Simulation summary

CaGe3Te4(10-14) surface [R3m, No. 160] / r2SCAN+rVV10 / surface energy 0.50 J/m²
cerium cadmium nitride CeCdN2 [P3m1, No. 156], (11-20)-oriented surface / r²SCAN / surface energy 1.13 J/m²
Ga4SiTe4(110) surface [I-4, No. 82] / r²SCAN / surface energy 0.36 J/m²
GeF4 [I4/mmm], (001) surface / r2SCAN+rVV10 / surface energy 0.19 J/m²
Mg2AlB4O(0001) surface [R-3m, No. 166] / r²SCAN / surface energy 0.89 J/m²
magnesium iron palladium oxide MgFe2PdO6 [R3, No. 146], (0001)-oriented surface / r2SCAN+U / surface energy 1.32 J/m²
potassium cadmium arsenide KCdAs [Pbca, No. 61], (100)-oriented surface / r²SCAN / surface energy 0.32 J/m²
BaLaY3Si3O13(0001) surface [P63, No. 173] / r²SCAN (remark: may be polar) / surface energy 1.66 J/m²
Lu3B5O12(001) surface [Pmna, No. 53], alternate slab termination / r²SCAN (remark: may be polar) / surface energy 2.07 J/m²
iron cobalt silicide FeCo2Si6 [I4/mmm, No. 139], (103)-oriented surface / r²SCAN / surface energy 1.58 J/m²
Ra-Pb compound Ra2Pb [Pnma, No. 62], (112)-oriented surface / r²SCAN / surface energy 0.45 J/m²
La-Pd-Au compound La2Pd15Au2 [R-3m, No. 166], (21-31)-oriented surface / r²SCAN / surface energy 1.43 J/m²
Rb2PrSbSe4(102) surface [P21/m, No. 11] / r2SCAN+rVV10 / surface energy 0.39 J/m²
sodium aluminum telluride NaAlTe2 [Ibam, No. 72], (010)-oriented surface / r2SCAN+rVV10 / surface energy 0.27 J/m²
half-Heusler ScPtSb [F-43m], (110) surface / r²SCAN / surface energy 1.35 J/m²
MoNiB2 [Pnma], (102) surface, no spin / r²SCAN / surface energy 2.95 J/m²
Li2BaGeSe4(211) surface [I-42m, No. 121] / r2SCAN+rVV10 / surface energy 0.58 J/m²
Si2ON2(120) surface [Aea2, No. 41] / r²SCAN / surface energy 2.58 J/m²
CsRbTlAsTe3(321) surface [P213, No. 198] / r2SCAN+rVV10 / surface energy 0.33 J/m²
CdGe2Se2(01-11) surface [P-3m1, No. 164] / r²SCAN / surface energy 0.50 J/m²
MgSiN2(100) surface [P41212, No. 92] / r2SCAN+rVV10 / surface energy 1.85 J/m²
MnGe3O8(001) surface [Immm, No. 71] / r²SCAN / surface energy 1.20 J/m²
Y-Ni-Rh compound Y2NiRh [Fm-3m, No. 225], (110)-oriented surface, NSP calculation / GGA-PBEsol / surface energy 1.26 J/m²
Co-Pt compound Co2Pt [Cmcm, No. 63], (311)-oriented surface / r²SCAN / surface energy 2.16 J/m²